Calculated properties

Calculations on AuInAl (space group No. 166) with r²SCAN yield a mean atomic volume of 20.7 Å3/atom.